DFT results

Crystal, Symmetry, Theory, K_0 [GPa]
ordered CaTe0.25Se0.75, "Pm-3m, no. 221", DFT (LDA), 53
ordered TaW0.5Mo0.5P2, "Cm, no. 8", MACE-MPA-0 (machine-learned potential), 225
GeCSi4, P-1, PET-OMAD-S (machine-learned potential), 109
Al2CuPt, "P4/mmm, no. 123", DFT-PBEsol, 168
ordered Zn0.5Cd0.5O, "P4/mmm, no. 123", DFT-PBE, 141
VTiBe4, "F-43m, no. 216", SevenNet-0 (machine-learned potential), 125
AlGa2F9, P-3m1, DFT-PBEsol, 123
ordered LiCl0.75Br0.25, "R-3m, no. 166", DFT-PBE, 30
ScGaO3, "R-3, no. 148", MACE-MPA-0+D3(BJ) (machine-learned potential), 189
SnTiS4, "Imma, no. 74", PET-OMat-S (machine-learned potential), 40
Ta2AsP, Imm2, PET-OMat-S (machine-learned potential), 190
ordered Cs0.25Rb0.75H, "Pm-3m, no. 221", DFT-PBEsol, 12